At the PBEsol level, the band of the Si-O stretch of OH bonded to Si (mixed with the motion of the slab's own bonds; bend of OH bonded to Si; one mode per cell) at the reacting site before the step O-Hf(C5H5)(NMe2)(OH)* + H2O → O-Hf(C5H5)(OH)2* + HNMe2 (earlier: HfCp(NMe2)3 binds at O-H and loses NMe2 as HNMe2, then H2O replaces the grafted group's NMe2 with OH, releasing HNMe2) on α-cristobalite SiO2(101) with a single-silanol density of 4.9 nm⁻² (simulation cell of 1.6 nm²) (remark: not checked against measurements) shows an infrared intensity (per cell, field normal to the surface) of 1.3 km/mol.
At the r2SCAN+rVV10//rev-vdW-DF2 level, the MoSi2(112) surface reaction MoBr4* → MoBr3* + Br* (tetragonal structure, Si-terminated slab, 16.9 at./nm² of preadsorbed Si) (A = 1.24 nm²) (remark: the same calculation in rev-vdW-DF2 missed its lab check on clean surfaces' barriers; the surface itself rearranges; the layer rearranges into a lower form than its reference; an adsorbed state may be short-lived; the layer has a lower arrangement that the search missed; the saddle has no imaginary mode on a rigid slab; counts from the reactant's rearranged layer) shows an activation barrier from the adsorbed reactant of 0.17 eV.
At the r2SCAN on HSE06 geometries level, a complex of substitutional Si and interstitial H in Ge (at the measured lattice, charge 0, spin 1/2, about C3v symmetry, nucleus: Ge with 1 H at 1.74 Å and 3 Ge at 2.41 to 2.42 Å, with the most spin) (remark: this charge is never the stable one; probably depends on the cell's size; the isotropic part lacks core polarization) shows an isotropic ⁷³Ge hyperfine coupling a of -62.5 MHz and an axial ⁷³Ge hyperfine coupling b (A∥ = a + 2b) of -11.9 MHz.
At the r2SCAN molecular dynamics level, the recoil ejection of F from the surface of fluorinated bixbyite In2O3(111), with 10.1 F per nm² (F atom 0.39 Å below the topmost atom, with 2 F-In bonds to the surface, recoil along the outward surface normal, 1.78 nm² cell, 0 K) (remark: not checked against measurements) shows an outward kinetic energy left to the F once it has escaped (estimated after a recoil of 5.52 eV) of 0.28 eV and an outward kinetic energy left to the F once it has escaped (estimated after a recoil of 7.731 eV) of 2.38 eV.
According to r2SCAN, an O atom (bonded to 3 Ga; 3.57 Å from the defect) at an O vacancy (charge +2; the missing O was bonded to 3 Ga; nearest metals Ga at 1.6 Å, Ga at 2.5 Å, Ga at 2.7 Å, Ga at 3.2 Å and Ga at 3.3 Å) in amorphous-phase Ga2O3 (remark: such values missed their lab check; a learned potential made the glass) has a quadrupole coupling C_Q of ¹⁷O of 6.60 MHz and a field-gradient asymmetry η of 0.17.
At the rev-vdW-DF2 level, atomic N on the Si-terminated ZrSi2(021) surface (axes c < a < b, the most weakly bound atom of an adsorbed layer of 4.9 N atoms/nm² (3 per cell), with the others left on the surface, most stable site) shows a vibrational frequency of N in the fixed host (lowest of three modes) of 322 cm⁻¹, a vibrational frequency of N in the fixed host (middle of three modes) of 370 cm⁻¹ and a vibrational frequency of N in the fixed host (highest of three modes) of 772 cm⁻¹.
According to r2SCAN, the (10-10) surface of TiB2 (space group P6/mmm) (AlB2-type structure, 15.7 Å slab, relaxed in the 1×1 cell, cut between atomic planes 0.87 Å apart, with B outermost on one side and Ti on the other, on the side cut with B outermost, for the B atom 2.35 Å below the outermost atom) (remark: r2SCAN probably overstates the clean faces' magnetism) has an outward displacement from the bulk site of 0.01 Å, a lateral displacement from the bulk site of 0.00 Å, a Bader charge of -0.79 e and a shortest B-B distance of 1.751 Å.
According to PBEsol on HSE06 geometries, Ta on Ti's site in rutile TiO2 (space group P42/mnm) (charge 0, spin 1/2, about C2v symmetry, nucleus: Ti with 6 O at 1.86 to 2.03 Å, 2.86 Å from the atom with the most spin, the higher in isotropic coupling's size of 2 such) (remark: the defect's images may have set the spin's place) has a net spin on the atom (in its Voronoi cell) of 0.105 electrons.